Simulation summary

With r²SCAN, we obtain for Ar hopping between interstitial positions in AlSc [#221] (3D migration, highest saddle point, Ar with 4 Sc + 3 Al neighbours, host Sc and Al atoms relaxed off-site) a shortest argon-scandium distance of 2.27 Å, a shortest argon-aluminum distance of 2.59 Å, an off-centre distance of argon from the closest ideal scandium site (vacated) of 1.25 Å, a separation between the argon atom and the closest vacant aluminum lattice site of 1.8 Å and an Ar jump distance of 2.38 Å.